Computed values

InZnTiHf (space group P4mm) was studied in r²SCAN, where its enthalpy of formation equals -0.21 eV/atom.

Li3AgCl4 (space group I-42m) was studied in OFR2, where its mean atomic volume equals 21.0 A^3/atom.

Within SevenNet-0 (machine-learned potential), CuSc2Mg2 (space group I4/mmm) (remark: without LO-TO splitting) is found to have an ω_max(Γ) of 209 cm⁻¹.

Within PET-OMAD-S (machine-learned potential), In2AsSb (space group R-3m) is found to have an elastic tensor component C44 of 34.10 GPa, a VRH Poisson's ratio of 0.336, an isotropic aggregate VP of 3.472 km s⁻¹, an aggregate shear-wave velocity VS of 1.724 km s⁻¹ and a θD from the mean sound velocity of 197.1 K.

Th4N4BrF3 (space group I4mm) was studied in r²SCAN+SOC, where its conduction-band effective mass equals 0.95 m_e.

Within PBEsol+DMFT, MoTiGe4 (space group F222) is found to have a largest lasting magnetic moment of any d shell in the paramagnetic regime of 0.097 μB, a largest instantaneous d-shell moment m_inst of 1.750 μB and a m*/m_band of 1.111.

Within r²SCAN, AlZr2N (space group R-3m) is found to have an enthalpy of formation of -1.16 eV/atom.

Within GW (G0W0@HSE06), GaAlN2 (space group P2/m) is found to have a calculated electronic band gap of 3.62 eV.

AsP3O4F4 (space group P1) was studied in rVV10, where its mean atomic volume equals 16.0 A^3/atom.

Ca2Co4B4ON (space group Cmmm) was studied in GGA-PBEsol, where its theoretical density equals 5.329 g/cc, its average nearest-neighbor distance equals 1.819 Å, its lattice parameter a equals 4.862 Å, its lattice parameter b equals 10.26 Å, its c lattice constant equals 4.862 Å and its average bond length from N to its 2 closest atoms equals 1.441 Å.

Within PBEsol+D3, CaAgAsO4 (space group I-4) is found to have a calculated lowest direct band-gap energy E_dir of 2.183 eV.

Within DFT-LDA, CaF2-type platinum dialuminide (-1.2% uniaxial strain along [001]) is found to have a near-Fermi-level density of states (DOS, window half-width ≈ 0.2 eV) of 0.390 states/eV per atom, an average vF of 9.957 10⁵ m/s, an energy relative to the unstrained structure of 0.765 meV/atom and an applied uniaxial stress (σ > 0 for tension) of -1.213 GPa.

Cu2SiS2Te (space group Imm2) was studied in GGA-PBEsol (remark: doubtful), where its static dielectric constant ε0 equals 12.3.

Within SOGGA11, Sn6SiO8 (space group F-43m) (remark: doubtful: it includes the strain energy of another functional's geometry) is found to have an enthalpy of formation of -1.23 eV/atom.

Within r²SCAN, CdSiF6 (space group Fm-3m) (remark: doubtful) is found to have a directionally averaged hole effective mass (harmonic mean) of 3.996 m_e.

Within r²SCAN+D3(BJ), CuRhTe4 (space group P2/m) is found to have a near-Fermi-level density of states (DOS, window half-width ≈ 0.2 eV) of 0.339 states/eV per atom.